Relaxed structures from a DFT study of these cases:
- bulk wurtzite Al0.67Sc0.33N; ordered alloy with zigzag chains of the rarer cation, stress-free
- bulk fcc Al; stress-free
- a shorted capacitor of wurtzite Al0.67Sc0.33N (0001) between Al(111) electrodes; 8 cation planes thick, ordered alloy with zigzag chains of the rarer cation, fcc Al strained to fit the film, abrupt single-domain model

They can include metastable forms, forms that only their symmetry keeps from distorting, and reference structures, such as a clean host or a free molecule. Many lattices were held, and may come from another functional. Learned potentials proposed many of the starting structures, and made any amorphous part.

A periodic stack of film and electrode (72 Al, 47 N and 16 Sc atoms), relaxed in r2SCAN+rVV10 with its third lattice vector free:
135
Lattice="5.6364 0 0 0 9.8101 0 -2.6496 2.5124 32.2843" pbc="T T T"
Al 2.793 1.708 0.067
Al 5.612 3.235 0.076
Al 5.614 6.621 0.061
Al 2.797 8.142 0.068
N 2.86 1.807 1.94
N 0.041 3.132 1.945
N 0.046 6.724 1.93
N 2.866 8.041 1.935
N 2.62 4.922 2.05
N 5.441 9.833 2.043
Sc 4.697 4.931 2.316
Sc 1.874 9.826 2.329
Al 4.644 1.678 2.478
Al 1.826 3.26 2.477
Al 1.828 6.589 2.469
Al 4.648 8.173 2.474
N 4.571 1.785 4.376
N 1.751 3.141 4.374
N 1.757 6.703 4.356
N 4.577 8.063 4.366
N 4.803 4.928 4.559
N 1.972 9.824 4.587
Sc 2.714 4.927 4.811
Sc -0.106 9.827 4.848
Al 2.788 1.693 4.923
Al -0.033 3.247 4.914
Al -0.02 6.609 4.919
Al 2.796 8.142 4.926
N 2.873 1.801 6.83
N 0.043 3.14 6.822
N 0.062 6.721 6.807
N 2.882 8.03 6.817
N 2.63 4.917 6.993
N -0.195 9.848 7.105
Sc 4.717 4.94 7.251
Sc 1.924 9.809 7.271
Al 4.64 1.714 7.369
Al 1.827 3.25 7.368
Al 1.833 6.593 7.395
Al 4.648 8.133 7.412
N 1.749 3.106 9.242
N 1.766 6.678 9.274
N 4.596 8.024 9.291
N 4.805 4.897 9.43
N 2.007 9.792 9.444
Sc -0.094 9.794 9.738
Al 2.758 1.669 9.843
Al -0.013 3.254 9.838
Sc 2.722 4.902 9.778
Al -0.006 6.573 9.881
Al 2.809 8.107 9.882
N 2.905 1.777 11.687
N 0.062 3.071 11.687
N 0.053 6.662 11.744
N 2.871 8.007 11.745
N 2.634 4.886 11.924
N -0.188 9.79 11.868
Sc 1.918 9.794 12.245
Al 1.839 3.196 12.345
Sc -0.899 4.877 12.264
Al -0.98 1.657 12.352
Al 1.827 6.572 12.37
Al -0.988 8.104 12.36
N -1.068 1.774 14.215
N 1.748 3.074 14.213
N 1.755 6.68 14.237
N -1.058 8.001 14.234
N 2.014 9.792 14.347
N -0.801 4.882 14.362
Sc 2.735 4.882 14.711
Sc -0.075 9.795 14.73
Al 2.797 1.642 14.861
Al -0.025 3.211 14.857
Al -0.02 6.553 14.865
Al 2.795 8.126 14.856
N 0.034 3.119 16.738
N 2.849 8.033 16.742
N 2.858 1.744 16.753
N 2.628 4.892 16.78
N 0.036 6.65 16.76
N -0.186 9.801 16.795
Al 1.84 3.245 17.317
Al 1.844 6.54 17.337
Al -0.981 8.152 17.317
Al -0.975 1.637 17.352
Sc -0.975 4.879 17.393
Sc 1.847 9.788 17.411
Al -1.275 3.309 20.021
Al 1.607 3.335 20.017
Al 3.007 5.811 19.969
Al -1.213 8.242 20.021
Al 1.542 8.214 20.031
Al 0.191 10.715 19.978
Al 0.194 5.767 20.07
Al 3.014 10.671 20.077
Al 0.196 2.51 22.334
Al 3.014 7.414 22.337
Al 3.012 2.52 22.401
Al -1.224 4.978 22.387
Al 1.615 4.967 22.35
Al 0.193 7.424 22.405
Al -1.203 9.871 22.354
Al 1.596 9.883 22.394
Al 0.17 4.148 24.674
Al 2.989 9.053 24.68
Al 2.98 4.154 24.807
Al -1.252 6.591 24.776
Al 1.578 6.593 24.781
Al 0.162 9.059 24.81
Al -1.24 11.499 24.78
Al 1.567 11.496 24.777
Al -1.198 3.31 27.05
Al 1.533 3.369 27.06
Al 0.112 5.718 27.083
Al 1.623 8.215 27.052
Al -1.281 8.27 27.066
Al 2.933 10.623 27.09
Al 2.948 5.757 27.402
Al 0.131 10.664 27.413
Al 2.978 2.522 29.078
Al 0.17 7.412 29.079
Al 1.618 4.675 29.816
Al -1.123 5.201 29.816
Al -1.192 9.565 29.81
Al 1.706 10.103 29.808
Al -0.221 2.562 29.959
Al 2.598 7.46 29.971
N 1.878 4.391 31.713
N -0.948 5.585 31.71
N -0.934 9.293 31.709
N 1.874 10.495 31.698
N -0.58 2.529 31.96
Sc 2.891 2.536 31.986
Sc 0.071 7.436 31.988
N 2.239 7.436 31.973
